Computed values

[LDA] LiH (Fm-3m), (110) surface, 8.5 Å film (remark: doubtful: it includes the strain energy of another functional's geometry): surface energy = 0.87 J/m²
[PET-OMat-S (machine-learned potential)] monoclinic Ni3Sn2Bi2 (C2/m, no. 12): volume = 19.8 Å³ per atom